Simulation summary

We ran HSE06 hybrid DFT on the (010) surface plane of RbCo3O6 (C2/m, No. 12) (film thickness 4.2 Å) and found that its ionization energy is 6.99 eV. When MnCoSe2 (P-4m2, No. 115) is calculated with DFT-LDA (remark: doubtful), the density of states within about 0.2 eV of the Fermi level is 1.034 states/eV per atom, the mean Fermi velocity is 1.497 10⁵ m/s, the spin polarisation near the Fermi level is -38.15 % and the largest spin moment on one atom is 2.051 μB. We ran HSE06 hybrid DFT on a neutral Mo-on-Zn antisite in MoPd6Zn (P4/mmm, No. 123) (32-atom supercell, referenced to the pure elements) (remark: doubtful: it includes the strain energy of another functional's geometry) and found that its defect formation energy is 3.06 eV. When La9Ga4 (I4/m, No. 87) is calculated with r2SCAN meta-GGA, the lattice constant a is 12.42 Å, the lattice constant c is 5.199 Å, the density is 6.336 g/cm³, the mean distance to the nearest neighbour is 3.111 Å and the shortest distance between two atoms is 3.089 Å. We ran r2SCAN meta-GGA on Y incorporated on the Bi sublattice in Bi2O2Se (I4/mmm, No. 139) (1 in every 10 substituted) and found that its lattice constant a is 3.886 Å, its lattice constant c is 12.26 Å, its mean distance from the doped site to its 4 nearest neighbours is 2.290 Å and its change in volume per atom is -0.597 %. We ran r2SCAN meta-GGA on Au substituting for Pd (next to 10 Pd and 2 Sn) in Pd5Sn (R32) (1 in 20) and found that its substitution energy is 0.09 eV. When the (100) surface plane of Pt8Ag (I4/mmm, No. 139) (film thickness 20.2 Å) is calculated with r2SCAN meta-GGA, the surface energy is 1.86 J/m2. We ran HSE06 hybrid DFT on the (110) surface plane of VSnS4 (Imma, No. 74) (film thickness 7.4 Å) (remark: doubtful) and found that its net moment is 0.11 μB/atom. We ran r2SCAN meta-GGA on the (110) surface plane of Y4CTe2 (C2/m, No. 12) (film thickness 10.9 Å) and found that its surface energy is 1.03 J/m2. When the (100) surface plane of SrAu2ZnSn (I-4m2, No. 119) (film thickness 8.8 Å) is calculated with r2SCAN meta-GGA, the work function is 3.85 eV. When the (110) surface plane of Fe6PtPdNi2 (P4mm, No. 99) (film thickness 3.7 Å) is calculated with r2SCAN meta-GGA, the mean distance to the nearest neighbour is 2.424 Å, the distance between the film's outermost nuclei is 2.293 Å and the shortest distance between two atoms is 2.321 Å. When the (11-20) surface plane of PdPbF6 (R-3m, No. 166) (film thickness 7.3 Å) is calculated with HSE06 hybrid DFT, the ionization energy is 9.99 eV. When RuRhFe2P4 (Pm, No. 6) is calculated with r2SCAN meta-GGA, the energy of formation is -0.53 eV/atom. When Sb incorporated on the P sublattice in Sc2PAs (R-3m, No. 166) (1 in every 13 substituted) is calculated with PET-MAD-S 1.6 (machine-learned potential), the substitution energy is 1.57 eV. We ran HSE06 hybrid DFT on Nb2WMo4 (R3m, No. 160) and found that its density of states within about 0.4 eV of the Fermi level is 0.399 states/eV per atom. When Pd4AuCu (P4/mmm, No. 123) is calculated with EAM (force field), the elastic constant C44 is 65.59 GPa, the Poisson's ratio (Hill average) is 0.387, the longitudinal speed of sound in a polycrystal is 4.212 km/s, the transverse speed of sound in a polycrystal is 1.806 km/s and the elastic Debye temperature is 248.0 K.